Simulation summary

At the r²SCAN+rVV10 level, the band of the O-H stretch of hydrogen-bonded OH bonded to Si (the higher in wavenumber of 2 such; one mode per cell) at the reacting site before the step Ta-O-H* + HfCl4 → Ta-O-HfCl3* + HCl (earlier: TaCl5 binds at O-H and loses Cl as HCl, then H2O replaces the grafted group's Cl with OH, releasing HCl (four times)) on α-cristobalite SiO2(101) with 4.9 single silanols per nm² (1.6 nm² cell) (remark: such values missed their lab check in r2SCAN+rVV10) shows a harmonic wavenumber of 3619 cm-1 and a harmonic wavenumber with D in place of H of 2636 cm-1.